Simulation summary

Cu [Fm-3m], Mo-Ti pair (Mo on Cu's site and Ti on Cu's site), 108-site supercell, 3.60 Å apart, on lattice sites 3.57 Å apart, sharing 4 host neighbours by DFT (r2SCAN) -> change in the relaxation volume on pairing 0.1 Å³, largest displacement of a host atom 0.06 Å, Bader charge of Mo 0.56 e, shortest Mo-Cu distance 2.57 Å, displacement of Mo off the lattice site 0.01 Å, Bader charge of Ti 1.41 e
NiSi [Pnma], C_Ni–N_Ni defect pair, with both C and N off-center,, MnP type structure, 96-site supercell, 3.17 Å apart, on lattice sites 3.34 Å apart, sharing 1 host neighbour, C beside 4 Si and 1 Ni, N beside 3 Si and 1 Ni by DFT (r2SCAN) -> change in the relaxation volume on pairing 1.5 Å³, largest displacement of a host atom 0.61 Å, Bader charge of C -2.52 e, shortest C-Si distance 1.89 Å, displacement of C off the lattice site 0.92 Å, Bader charge of N -2.18 e